Pt3Ti5 (P-4m2, no. 115), Co-for-Pt substitution (12-fold site), substitution level 1/12; HSE06; density of states within about 0.4 eV of the Fermi level: 0.503 states/eV per atom
Al4CuRuW2 (Pmm2, no. 25); r2SCAN; lattice constant a: 2.935 Å; lattice constant b: 4.345 Å; lattice constant c: 8.923 Å
AuHf4Zn3 (Pmm2, no. 25), Sc-for-Hf substitution (next to 2 Au, 6 Hf and 5 Zn), substitution level 1/16; MACE-MPA-0 (machine-learned potential); substitution energy: -0.27 eV
NiAs-type TiSe (P63/mmc), Ni substituting for Ti, 1 in 18; HSE06; density of states within about 0.4 eV of the Fermi level: 0.464 states/eV per atom
Br4CaK2 (C2/m, no. 12), (100) surface plane, 12.2 Å thick film; N12-SX; theoretical smallest direct gap: 5.376 eV
Sb3SeTe (P2/m, no. 10); PET-MAD-S 1.6 (machine-learned potential) (remark: doubtful: it relaxed to a cell whose proportions differ from the given one's by over 8%); energy of formation: -0.10 eV/atom
BaCl4Pb (P4/mmm, no. 123), neutral Cl vacancy, supercell of 24 atoms; CAM-B3LYP; theoretical widest gap near the Fermi level: 3.762 eV; theoretical gap between filled and empty levels: 2.828 eV; net spin moment of the cell: 1 μB; largest spin moment on one atom: 0.131 μB
GaRhSe3 (P21/m, no. 11), atomically thin sheet, layer count 2; HSE06+D3; cleavage energy: 0.24 J/m2
AgBa2Sr (Pnma, no. 62), (100) surface plane, 8.5 Å thick film; vdW-DF-cx; work function: 0.66 eV
InIrO4 (I41md, no. 109), neutral Ir vacancy, supercell of 24 atoms; r2SCAN; density of states within about 0.4 eV of the Fermi level: 0.528 states/eV per atom
CaSr3Zn2, (110)-oriented film, thickness ~8 Å, Y replacing the outermost Ca atoms; HSE06; work function: 2.77 eV
Sc2SbSe (Pmmn); PET-MAD-S 1.6 (machine-learned potential); volume: 23.4 Å³/atom
HfO2 (P42/nmc); WC; theoretical band gap: 4.63 eV; vs lab value: HfO2 (monoclinic, P21/c): band gap 5.8 eV
AgBa5Zn4 (P4/mmm, no. 123), (110) surface plane, 5.7 Å thick film; HSE06; theoretical band gap: 0.00 eV
Ba2O6SrZn3 (C2, no. 5); rigid-ion Morse (force field); transverse speed of sound in a polycrystal: 2.291 km/s; elastic Debye temperature: 300.9 K
InN7Sc5Y (R3m, no. 160), neutral antisite Y on the Sc sublattice (site 2 of 5), 42-atom supercell, elemental reference states; HSE06 (remark: doubtful: it includes the strain energy of another functional's geometry); defect formation energy: 0.74 eV